Simulation summary

* Zr3CN2 [Immm, no. 71]: PBE enthalpy of formation -1.53 eV/atom
* MgCl2 [Pna21]: PBEsol enthalpy of formation -1.81 eV/atom; vs lab value: MgCl2 (chloromagnesite, R-3m): formation enthalpy = -153.28 kcal/mol
* TaTi3Si4 [Fmmm, no. 69]: PBE enthalpy of formation -0.45 eV/atom
* BaSrTe4O12 [Amm2, no. 38]: PBEsol enthalpy of formation -1.57 eV/atom
* WRuO4 [Cmmm, no. 65]: PBE enthalpy of formation -1.49 eV/atom
* AgCu2Sn [Pmn2_1, no. 31]: revPBE (remark: doubtful: it includes the strain energy of another functional's geometry) enthalpy of formation 0.13 eV/atom
* Heusler VMn2Al [Fm-3m, no. 225]: LDA (remark: doubtful: it includes the strain energy of another functional's geometry) enthalpy of formation -0.28 eV/atom
* La4N2Se3 [Pnnm, no. 58]: MACE-MPA-0 (machine-learned potential) enthalpy of formation -1.89 eV/atom
* BaSrZrTiO6 [I-4, no. 82]: r2SCAN enthalpy of formation -3.50 eV/atom
* InScO3 [R32]: SCAN (remark: doubtful: it includes the strain energy of another functional's geometry) enthalpy of formation -2.86 eV/atom
* HfTiN [Cmmm]: SevenNet-0 (machine-learned potential) enthalpy of formation -1.30 eV/atom
* Ba4Pt2LiAuAs4 [Imm2]: vdW-DF2 (remark: doubtful: it includes the strain energy of another functional's geometry) enthalpy of formation -0.98 eV/atom
* ZrMoW2Te8 [Pm, no. 6]: rVV10 enthalpy of formation -0.17 eV/atom
* MoNi [P4/mmm, no. 123]: vdW-DF-cx (remark: doubtful: it includes the strain energy of another functional's geometry) enthalpy of formation -0.01 eV/atom
* Sn2S3Se [Cm, no. 8], atomically thin sheet, 1L: PBE+D3(BJ) enthalpy of formation -0.40 eV/atom
* NaLaGa8 [C2/m, no. 12]: PET-OMAD-S (machine-learned potential) enthalpy of formation -0.31 eV/atom